{"compound": "amorphous hydrogenated silicon-rich nitride (SiN:H) with 13 atomic percent hydrogen (simulation cell Si52N56H16)", "system": "reaction Si-Si + NH3 → Si-NH2 + H-Si of one molecule with one Si-Si bond, at one representative 2.34 Å bond, attacked Si coordinated to 3 N and 1 Si, leaving Si coordinated to 2 N and 2 Si at 98°, 118° and 121° to that bond", "method": "PBE0-D3(BJ) on r2SCAN+rVV10 geometries", "remark": "barely checked against measurements; the glass is a bond-switching model; other bonds change too; probably about 0.2 eV too low, to judge by coupled cluster on molecules; includes the molecule's move from another atom, where it may react more easily; leaves out any barrier to the bond's final parting", "activation barrier (from the molecule's lowest state beside the bond) [eV]": 1.42}
{"compound": "bare GaAs(110)", "system": "gain peak (mostly the rock of CH3 bonded to N; the lower in wavenumber of 2 such) in the infrared difference spectrum (after less before, reacting groups only, field normal to the surface, 20 cm-1 line width) of the step SiMe3(NMe2) → SiMe3* + NMe2*, 1.4 nm² cell", "method": "r2SCAN+rVV10", "remark": "the product may have lower forms", "harmonic wavenumber [cm-1]": 1141}
{"compound": "low-k organosilicate glass (SiCOH) with a 1:3 CH3:Si ratio (Si30C10O55H30 supercell)", "system": "reaction Si-O + HBr → Si-Br + H-O of one molecule with one Si-O bond, TS structure for a 1.61 Å scissile bond chosen as representative, where the attacked silicon has 4 O ligands and the leaving oxygen binds 2 Si at 138° to the bond", "method": "r2SCAN+rVV10", "remark": "the glass is a bond-switching model", "Bader charge of the attacked Si [e]": 3.12, "Bader charge of the leaving O [e]": -1.48, "Bader charge of the molecule's Br [e]": -0.66, "Bader charge of the transferred H [e]": 0.65}
{"compound": "the aqueous cleavage of the Ga-O bond of Ga(OH)2(H2O)-OSn(OH)3 (a cluster model of an oxide of In, Ga, Zn or Sn, such as IGZO or ITO) by acid hydrolysis with H3O⁺", "system": "3 further explicit waters, etchant at 1 mol/L, hydrolysis", "method": "ωB97M-V/SMD//B3LYP-D4", "remark": "this method missed its lab check; includes the metal's uptake of water; the metal may hold too few waters; forms with a further bridge, which can be much lower, were left out", "Gibbs energy of the transition state relative to the separated reactants (Ga-O breaks and H transfer, 25 °C) [kJ/mol]": -32.9, "Gibbs energy of the product complex relative to the separated reactants (25 °C) [kJ/mol]": -55.6}